Calculated properties

diamond cubic Si in Fd-3m, Sn–vacancy complex (Sn_Si–V_Si), charge -1, spin 1/2, about C2h symmetry, nucleus: Si with 3 Si at 2.34 to 2.40 Å and 1 Sn at 2.84 Å, with the most spin, mean of 4 alike / PBEsol on HSE06 geometries (remark: sensitive to the k-mesh) / net spin on the atom (in its Voronoi cell) 0.116 electrons